Simulation summary

An Al atom occupying an In lattice site (next to 2 S and 2 Se) in AgIn5S4Se4 in No. 111 (1 in 10) was studied in r²SCAN+D3(BJ)-ATM, where its substitutional energy equals -0.92 eV.